DFT results

Q: What does LAK give for neodymium zirconate (Nd2Zr2O7) (No. 227) (remark: 4f levels left out)?
A: The calculated smallest valence-to-conduction band separation at the same k-point is 4.23 eV.